Q: What does GGA-PBEsol give for ZnTe on Ga3InSb4 at −2.5% strain, cation first?
A: The magnitude of ε_barrier is 0.125 %.